Compound, Case, Theory, Remark, Relaxation volume of the defect with charge 0 [Å³], Rate of change of formation energy with (001) in-plane biaxial tensile strain at charge 0 [meV/%], "Formation energy change per unit tensile strain under [110] uniaxial stress, defect charge 0 [meV/%]"
3C-CSi, "Ti_Si defect, lowest formation energy configuration for each q", DD-r2SCAN, not checked against measurements, 5.3, -105, -56